DFT-HSE06 gives Cl₆PdSr (R3̄m) (remark: doubtful: it relaxed to a cell whose proportions differ from the given one's by over 8%) a ΔE_f of -1.21 eV atom⁻¹.
DFT-PBEsol predicts that BaSiTe₃ (C2/m) has a ΔE_f of -0.71 eV atom⁻¹.
DFT-PBEsol gives AgAl₂Cu₂Ni₃ (Pmmm) a ΔE_f of -0.29 eV atom⁻¹.
DFT-PBEsol gives MoNi₂ (P6/mmm) a ΔE_f of -0.08 eV atom⁻¹.
DFT-r2SCAN predicts that Cd3HgZn3S7 (R3m) has a ΔE_f of -0.75 eV atom⁻¹.
DFT-r2SCAN predicts that Al5As2Sb3 (R3m) has a ΔE_f of -0.36 eV atom⁻¹.
DFT-HSE06 gives C₂N₂O₂Sn (P1̄) (remark: doubtful: it includes the strain energy of another functional's geometry) a ΔE_f of -0.45 eV atom⁻¹.
OFR2 predicts that AsCu₃ (Pm3̄m) has a ΔE_f of 0.05 eV atom⁻¹. Measurements on AsCu3 (phase not stated) find a formation enthalpy of -2.8 kcal/mol (298 K).
DFT-HSE06 predicts that Al₂Co₄CrMn (R3̄m) (remark: doubtful: it includes the strain energy of another functional's geometry) has a ΔE_f of -0.12 eV atom⁻¹.
WC gives Al₃Ca₃NbO₁₄Sn₂ (P321) (remark: doubtful: it includes the strain energy of another functional's geometry) a ΔE_f of -2.65 eV atom⁻¹.
SG4 gives Mg₂S₄Sn (I4̄2m) a ΔE_f of -0.87 eV atom⁻¹.
DFT-PBEsol gives ordered YGa₀.₅Al₀.₅ (P4/mmm) a ΔE_f of -0.53 eV atom⁻¹.
r2SCAN+rVV10 gives PtSe₄Sn (C2/m) a ΔE_f of -0.47 eV atom⁻¹.
DFT-r2SCAN predicts that CaF₆Pb (R3̄) has a ΔE_f of -2.83 eV atom⁻¹.
vdW-DF-cx predicts that In2Ga7 (P-31m) (remark: doubtful: it includes the strain energy of another functional's geometry) has a ΔE_f of 0.03 eV atom⁻¹.
vdW-DF3-opt2 predicts that GaGeS₃ (P3̄1m) has a ΔE_f of -0.50 eV atom⁻¹.
DFT-r2SCAN gives AuBaP₂Rh (I4̄m2) a ΔE_f of -0.66 eV atom⁻¹.
optB88-vdW gives Mo₃NbSe₃Te₅ (P3m1) (remark: doubtful: it includes the strain energy of another functional's geometry) a ΔE_f of -0.37 eV atom⁻¹.
DFT-HSE06 predicts that Zr3Pt4As4 (I-42m) (remark: doubtful: it includes the strain energy of another functional's geometry) has a ΔE_f of -1.03 eV atom⁻¹.
DFT-r2SCAN predicts that AlGa4PAs4 (R3m) has a ΔE_f of -0.50 eV atom⁻¹.
r2SCAN+D3(BJ) gives ordered GaTe₀.₂₅S₀.₇₅ (Pm) (39% unlike-species pairs, P1 ordering) (remark: doubtful: it includes the strain energy of another functional's geometry) a ΔE_f of -0.69 eV atom⁻¹.
DFT-PBEsol predicts that Nb₂TaW₅ (Cmmm) has a ΔE_f of -0.08 eV atom⁻¹.
DFT-PBEsol gives AuGa₃Zr₂ (R3̄m) a ΔE_f of -0.59 eV atom⁻¹.
MS0 gives CdLa₂Si₂ (C2/m) (remark: doubtful: it includes the strain energy of another functional's geometry) a ΔE_f of -0.51 eV atom⁻¹.
optB88-vdW predicts that MgOSc₃ (Cmmm) (remark: doubtful: it includes the strain energy of another functional's geometry) has a ΔE_f of -1.38 eV atom⁻¹.
DFT-r2SCAN predicts that Al₂B₂Cu₂Ni (Cmmm) (remark: doubtful: it includes the strain energy of another functional's geometry) has a ΔE_f of -0.04 eV atom⁻¹.
DFT-HSE06 predicts that Mg₂PbSe₄Zn (Pm) has a ΔE_f of -0.95 eV atom⁻¹.
MACE-MPA-0 (machine-learned potential) gives CN₅NbTaW₄ (Pm) a ΔE_f of -0.46 eV atom⁻¹.
DFT-PBEsol gives Co₂V₂Y (I4/mmm) a ΔE_f of -0.16 eV atom⁻¹.
rVV10 predicts that Ag2Ge3 (P63/mmc) has a ΔE_f of 0.28 eV atom⁻¹.
vdW-DF-cx predicts that SbSiTe₃ (P1) (remark: doubtful: it includes the strain energy of another functional's geometry) has a ΔE_f of -0.03 eV atom⁻¹.
MS1 gives CN₂OSe₂ (P2₁2₁2₁) (remark: doubtful: it includes the strain energy of another functional's geometry) a ΔE_f of 0.46 eV atom⁻¹.